La₂NiSb(010) surface [Pnma], film 9.0 angstroms in thickness | r2SCAN meta-GGA | average nearest-neighbor distance 2.662 Å | slab thickness between the outermost nuclei 6.815 Å | minimum atomic pair distance r_min 2.423 Å
FePd₃Au(001) surface [C2/c], film 6.7 angstroms in thickness | DFT (PBEsol) | average nearest-neighbor distance 2.659 Å | slab thickness between the outermost nuclei 4.657 Å | minimum atomic pair distance r_min 2.578 Å
Co2ZnSi [Fm-3m], (110) surface, 3.9 Å film | r2SCAN meta-GGA | average nearest-neighbor distance 2.361 Å | slab thickness between the outermost nuclei 2.663 Å | minimum atomic pair distance r_min 2.311 Å
Y₂Al₃Si₂(100) surface [C2/m], film 9.9 angstroms in thickness | r2SCAN meta-GGA | average nearest-neighbor distance 2.664 Å | slab thickness between the outermost nuclei 8.424 Å | minimum atomic pair distance r_min 2.417 Å
La₃RhAl₃Sn₂(101̄0) surface [P6̄2m], film 6.4 angstroms in thickness | r2SCAN meta-GGA | average nearest-neighbor distance 2.816 Å | slab thickness between the outermost nuclei 5.035 Å | minimum atomic pair distance r_min 2.591 Å
FeRh₄(101) surface [I4/mmm], film 7.9 angstroms in thickness | r2SCAN meta-GGA (remark: not the ground state; doubtful) | average nearest-neighbor distance 2.549 Å | slab thickness between the outermost nuclei 7.222 Å | minimum atomic pair distance r_min 2.498 Å
D022 NbAl3 [I4/mmm], (100) surface, 5.7 Å film | r2SCAN meta-GGA | average nearest-neighbor distance 2.698 Å | slab thickness between the outermost nuclei 3.851 Å | minimum atomic pair distance r_min 2.674 Å
InAl₂C(101̄0) surface [P6₃/mmc], film 10.8 angstroms in thickness | DFT (PBEsol) | average nearest-neighbor distance 2.235 Å | slab thickness between the outermost nuclei 9.724 Å | minimum atomic pair distance r_min 1.978 Å
Mn₂Fe₅Co(100) surface [I4mm], film 7.9 angstroms in thickness | DFT (PBEsol) | average nearest-neighbor distance 2.376 Å | slab thickness between the outermost nuclei 5.944 Å | minimum atomic pair distance r_min 2.337 Å
ordered Ta₀.₅Nb₁.₅C(100) surface [Pmn2₁], film 9.2 angstroms in thickness | r2SCAN meta-GGA | average nearest-neighbor distance 2.128 Å | slab thickness between the outermost nuclei 7.723 Å | minimum atomic pair distance r_min 2.050 Å
GdPdTl(101̄0) surface [P6̄2m], film 6.7 angstroms in thickness | DFT (PBEsol) | average nearest-neighbor distance 2.841 Å | slab thickness between the outermost nuclei 4.936 Å | minimum atomic pair distance r_min 2.776 Å
MoNiCu(112̄0) surface [P6̄m2], film 8.2 angstroms in thickness | r2SCAN meta-GGA | average nearest-neighbor distance 2.424 Å | slab thickness between the outermost nuclei 6.471 Å | minimum atomic pair distance r_min 2.331 Å
La₆Co₂N(110) surface [C2/m], film 14.9 angstroms in thickness | r2SCAN meta-GGA | average nearest-neighbor distance 2.419 Å | slab thickness between the outermost nuclei 13.30 Å | minimum atomic pair distance r_min 2.222 Å
WRu5, (10-10) film, about 8 Å thick ({11-20} on the underlying hexagonal axes), with Co for the outermost Ru | DFT (PBEsol) | average nearest-neighbor distance 2.483 Å | thickness d from the bottommost to the topmost atom 6.322 Å | shortest interatomic distance between a substituted site and the remainder of the film 2.457 Å
HoPdBi [F-43m], (110) surface, 4.7 Å film | DFT (PBEsol) | average nearest-neighbor distance 2.700 Å | slab thickness between the outermost nuclei 2.536 Å | minimum atomic pair distance r_min 2.643 Å
ZrMo3C2N2 [C2/m], (010) surface, 7.4 Å film | r2SCAN meta-GGA | average nearest-neighbor distance 2.074 Å | slab thickness between the outermost nuclei 6.260 Å | minimum atomic pair distance r_min 1.981 Å
wolframite-type gallium tantalate(010) surface, film 11.2 angstroms in thickness | HSE06 hybrid DFT | average nearest-neighbor distance 1.893 Å | slab thickness between the outermost nuclei 9.886 Å | minimum atomic pair distance r_min 1.864 Å
Y₂ScZr₃N₆(010) surface [C2/m], film 4.9 angstroms in thickness | r2SCAN meta-GGA | average nearest-neighbor distance 2.230 Å | slab thickness between the outermost nuclei 3.349 Å | minimum atomic pair distance r_min 2.192 Å
Nb₅WMn₄(110) surface [P4/mmm], film 8.7 angstroms in thickness | r2SCAN meta-GGA | average nearest-neighbor distance 2.645 Å | slab thickness between the outermost nuclei 6.949 Å | minimum atomic pair distance r_min 2.596 Å
MnFeAs [F-43m], (110) surface, 5.7 Å film | DFT (PBEsol) (remark: doubtful) | average nearest-neighbor distance 2.277 Å | slab thickness between the outermost nuclei 3.983 Å | minimum atomic pair distance r_min 2.167 Å
D019 WIr₃(101̄1) surface [P6₃/mmc], film 16.1 angstroms in thickness | r2SCAN meta-GGA | average nearest-neighbor distance 2.658 Å | slab thickness between the outermost nuclei 15.35 Å | minimum atomic pair distance r_min 2.585 Å
Pt₄NiAg(101) surface [P4/mmm], film 10.7 angstroms in thickness | r2SCAN meta-GGA | average nearest-neighbor distance 2.627 Å | slab thickness between the outermost nuclei 9.621 Å | minimum atomic pair distance r_min 2.530 Å
HfPt2Cu [I4/mmm], (100) surface, 7.9 Å film | r2SCAN meta-GGA | average nearest-neighbor distance 2.741 Å | slab thickness between the outermost nuclei 6.122 Å | minimum atomic pair distance r_min 2.695 Å
Y5Sc4In4 [I4/m], (101) surface, 4.4 Å film | r2SCAN meta-GGA | average nearest-neighbor distance 3.012 Å | slab thickness between the outermost nuclei 4.044 Å | minimum atomic pair distance r_min 2.950 Å
FrRbMnF₆(110) surface [F4̄3m], film 12.5 angstroms in thickness | HSE06 hybrid DFT | average nearest-neighbor distance 2.077 Å | slab thickness between the outermost nuclei 11.62 Å | minimum atomic pair distance r_min 1.790 Å
Sc₆O₅(010) surface [C2/m], film 4.7 angstroms in thickness | r2SCAN meta-GGA | average nearest-neighbor distance 2.166 Å | slab thickness between the outermost nuclei 3.360 Å | minimum atomic pair distance r_min 2.113 Å
Ca₃Pd₂Ag(110) surface [P4/mmm], film 10.0 angstroms in thickness | r2SCAN meta-GGA | average nearest-neighbor distance 2.923 Å | slab thickness between the outermost nuclei 7.775 Å | minimum atomic pair distance r_min 2.832 Å
Ca₅PdAg₄(101) surface [P4/mmm], film 3.5 angstroms in thickness | r2SCAN meta-GGA | average nearest-neighbor distance 2.872 Å | slab thickness between the outermost nuclei 2.845 Å | minimum atomic pair distance r_min 2.694 Å
ordered Mg₀.₅Hg₀.₅Te(112̄0) surface [P3m1], film 6.9 angstroms in thickness | HSE06 hybrid DFT | average nearest-neighbor distance 2.759 Å | slab thickness between the outermost nuclei 5.024 Å | minimum atomic pair distance r_min 2.725 Å
Mo2PtC [P-3m1], (10-10) surface, 5.0 Å film | r2SCAN meta-GGA | average nearest-neighbor distance 2.221 Å | slab thickness between the outermost nuclei 3.708 Å | minimum atomic pair distance r_min 2.047 Å
In3Ga2As4Sb [Cm], (010) surface, 8.5 Å film | HSE06 hybrid DFT | average nearest-neighbor distance 2.528 Å | slab thickness between the outermost nuclei 7.174 Å | minimum atomic pair distance r_min 2.431 Å
Ge₂Si₂C(010) surface [Cm], film 7.2 angstroms in thickness | r2SCAN meta-GGA | average nearest-neighbor distance 2.022 Å | slab thickness between the outermost nuclei 6.321 Å | minimum atomic pair distance r_min 1.781 Å